Compound, Symmetry, Case, Theory, Remark, Workfunction [eV]
aluminum, -, "(0001) thin film, approx. thickness 7 Å, In instead of the outermost Al", BLYP, doubtful, 3.54
(100) NiCoSi2 surface, Pmn21, film 7.8 angstroms in thickness, DFT-LDA, -, 4.69
(001) NiCoGeSi surface, P21/m, film 11.7 angstroms in thickness, GGA-PBEsol, -, 4.55
tungsten dioxide, -, "P substituting for O in a sheet, 4.17% P-doped", r²SCAN, doubtful, 6.73